r2SCAN on HSE06 geometries run on wurtzite zinc(II) oxide, Ni substitutional on Zn (NiZn), defect charge 0, total spin 1, approximate point group Cs finished: net spin magnetization summed over all Ni sites = 1.72 electrons, net spin magnetization summed over all O sites = 0.26 electrons, net spin magnetization summed over all Zn sites = 0.02 electrons
r2SCAN+rVV10 run on hydroxylated monoclinic ZrO2(001) with 7.5×10¹⁴ bridging OH/cm², after adsorbing 7.5×10¹⁴ HCl/cm², in-plane supercell area: 1.07 nm2 (remark: a rebuilt layer, which a real surface needn't reach; from a provisional projection) finished: mean ICOHP of the intact O–Zr back bonds before modification, for surface O bonded to 1 H of the added atoms = -6.25 eV, bond-averaged ICOHP for intact back bonds from surface O with 1 added H to neighboring Zr, after modification = -4.29 eV
optB88-vdW//rev-vdW-DF2 run on surface step MoOCl3* + B* → MoOCl2* + BCl* on an Mo(110) slab carrying 23.2 preadsorbed B atoms per nm², periodic surface cell of 1.12 square nanometres (remark: the same calculation in rev-vdW-DF2 missed its lab check on clean surfaces' barriers) finished: activation barrier with respect to the separately adsorbed reactants = 0.81 eV
r2SCAN+rVV10 run on polar orthorhombic (Pca21) Hf0.5Zr0.5O2 with N on 3.12% of the anion sites and compensating vacancies on 1.56% of the O sites, (111) film at 0% biaxial strain, one quasi-random Hf16Zr16O61N2 cell, lowest unconstrained path found for polarization reversal in 32 formula units (remark: not checked against measurements) finished: polarization reversal barrier = 45.2 meV per formula unit
HISS + transition-state theory with r2SCAN prefactors run on interstitial H in amorphous SnO2 (remark: a learned potential made the glass; the activation energy is too high, to judge by measurements on In-Ga-Zn oxides) finished: standard deviation among samples of the activation energy of the defect diffusivity D, charge +1, 100 to 400 °C = 0.25 eV
r2SCAN meta-GGA run on Pbcn-phase Hf0.5Zr0.5O2 with Ba and W substituting 3.12% and 3.12% of the cations, respectively, no applied stress, one SQS realization with cell contents Hf15Zr15BaWO64 (remark: not checked against measurements) finished: min(a_pc, b_pc, c_pc) = 4.968 Å, intermediate pseudo-cubic cell parameter = 5.234 Å, maximum pseudocubic lattice parameter = 5.730 Å
optB88-vdW//rev-vdW-DF2 run on HI on CH2CHCHCH2-precovered Ru(0001) (2.0 CH2CHCHCH2/nm²), periodic surface cell of 1.02 square nanometres (remark: the same calculation in rev-vdW-DF2 missed its lab check on clean surfaces) finished: E_ad (negative = bound) = -0.69 eV
ωB97M-V//r2SCAN+rVV10 run on hydroxylated α-cristobalite SiO2(101) with 4.9 single silanols per nm², reaction O-Cr(acac)2* + H2O → O-Cr(OH)(acac)* + Hacac (co-reactant's ligand exchange; following O-H* + Cr(acac)3 → O-Cr(acac)2* + Hacac; the grafted Cr is bonded to one O and one OH of the surface), 1.63 nm² simulation cell (remark: r2SCAN+rVV10 missed its lab check on barriers; a lower path may exist; the saddle may be that of another motion) finished: activation energy with respect to the adsorbed reactant = 1.12 eV, TS energy vs. separated reactants = 0.32 eV, backward barrier from the adsorbed products = 0.02 eV
B3LYP-D4/C-PCM with no outer waters run on aqueous [Te(HO2)2(OH)2(H2O)], distorted square pyramidal, singlet, ligand bound by 2 O, protonated at O ×2; ligand, in any protonation state: peroxide finished: bond length r(O-H) at the H bearing the most positive charge = 0.976 Å, ZPE = 217.4 kJ mol⁻¹, coordination number of Te = 5
DFT (PBEsol) run on polar orthorhombic (Pca21) Hf0.5Zr0.5O2 with Ho on 12.5% of the cation sites and compensating vacancies on 3.12% of the O sites, no applied stress, one quasirandom Hf14Zr14Ho4O62 supercell, lowest-energy route found for polarity inversion of 32 f.u., path unconstrained (remark: not checked against measurements) finished: polarization reversal barrier = 65.1 meV per formula unit
LAK on r2SCAN geometries run on amorphous In-Ga oxide (In:Ga = 1:2), Ga atom (bonded to 5 O; to 4 O without the defect; 3.86 Å from the defect) at an O vacancy holding one H (charge +1; as H on metal; the missing O was bonded to 3 Ga; nearest metals Ga at 1.7 Å, Ga at 1.9 Å, Ga at 2.2 Å, In at 3.2 Å and Ga at 3.7 Å) (remark: such values missed their lab check; a learned potential made the glass; includes a lasting rearrangement of the glass; the sign means little, as η is near 1) finished: ⁷¹Ga NMR quadrupolar coupling parameter C_Q = -18.5 MHz
r2SCAN+rVV10 run on bare bixbyite Y2O3(111), etch step CH2F2(g) → CH2F (on 1 O and 1 Y) + F (on 3 Y) (CH2F2 breaking its C-F bond), 1.94 nm² cell finished: highest occupied level of the slab relative to the vacuum level before reaction = -5.72 eV, energy of the lowest unoccupied state of the initial slab, referenced to vacuum = -2.22 eV, difference in outward supercell dipole between the transition state and the starting surface (TS minus surface) = 0.31 e Å